Computed values

binary-encounter-Bethe (BEB) theory on Hartree-Fock orbitals with an ωB97M-V threshold run on gaseous RuCpH(CO), name: carbonyl(cyclopentadienyl)hydridoruthenium (remark: not checked against measurements; Hartree-Fock's electronic state may differ from DFT's) finished: ⟨σ_ion v⟩ for Maxwellian electrons at kT_e = 2 eV = 8e-16 m³/s, ⟨σ_ion v⟩ for Maxwellian electrons at kT_e = 3 eV = 5e-15 m³/s, ⟨σ_ion v⟩ for Maxwellian electrons at kT_e = 5 eV = 2.7e-14 m³/s, ⟨σ_ion v⟩ for Maxwellian electrons at kT_e = 10 eV = 1.3e-13 m³/s
binary-encounter-Bethe (BEB) theory on Hartree-Fock orbitals with an ωB97M-V threshold run on gaseous Fe(acac)2, name: bis(acetylacetonato)iron (remark: not checked against measurements; Hartree-Fock's electronic state may differ from DFT's) finished: ⟨σ_ion v⟩ for Maxwellian electrons at kT_e = 2 eV = 1.5e-15 m³/s, ⟨σ_ion v⟩ for Maxwellian electrons at kT_e = 3 eV = 8e-15 m³/s, ⟨σ_ion v⟩ for Maxwellian electrons at kT_e = 5 eV = 4.1e-14 m³/s, ⟨σ_ion v⟩ for Maxwellian electrons at kT_e = 10 eV = 2e-13 m³/s
binary-encounter-Bethe (BEB) theory on Hartree-Fock orbitals with an ωB97M-V threshold run on gaseous CoI(CO)3, name: tricarbonyliodocobalt (remark: not checked against measurements; its ionization threshold is unsure; Hartree-Fock's electronic state may differ from DFT's; a ground state's spin is unsure) finished: ⟨σ_ion v⟩ for Maxwellian electrons at kT_e = 2 eV = 7.2e-16 m³/s, ⟨σ_ion v⟩ for Maxwellian electrons at kT_e = 3 eV = 4.6e-15 m³/s, ⟨σ_ion v⟩ for Maxwellian electrons at kT_e = 5 eV = 2.4e-14 m³/s, ⟨σ_ion v⟩ for Maxwellian electrons at kT_e = 10 eV = 1.1e-13 m³/s
binary-encounter-Bethe (BEB) theory on Hartree-Fock orbitals with an ωB97M-V threshold run on gaseous B(OH), name: hydroxoboron (remark: not checked against measurements) finished: ⟨σ_ion v⟩ for Maxwellian electrons at kT_e = 2 eV = 1.3e-16 m³/s, ⟨σ_ion v⟩ for Maxwellian electrons at kT_e = 3 eV = 9.6e-16 m³/s, ⟨σ_ion v⟩ for Maxwellian electrons at kT_e = 5 eV = 5.5e-15 m³/s, ⟨σ_ion v⟩ for Maxwellian electrons at kT_e = 10 eV = 2.6e-14 m³/s